DFT results

When the etch step (*CH2)2(*O)SiF + HF(g) + H2O(g) → (*CH2)2SiF2 + *OH + H2O(g) (HF breaking the Si-O back bond, with H2O as the proton's relay; CH2 in place of two of the site's O neighbours) on (101) surface of α-cristobalite SiO2 with a single-silanol density of 4.9 nm⁻² (A_cell = 1.63 nm²) is calculated with RPBE//r²SCAN+rVV10 (remark: r2SCAN+rVV10 missed its lab check on barriers; a higher saddle may lie on the way; a lower path may exist; the saddle covers only a later part of the step), the E_a (from the adsorbed state) is 2.83 eV and the ΔE_TS vs. isolated reactants is 2.02 eV.